Calculated properties

[PBEsol+DMFT] Ba2NiCuAs2 (space group P-6m2): calculated band gap E_g = 0.00 eV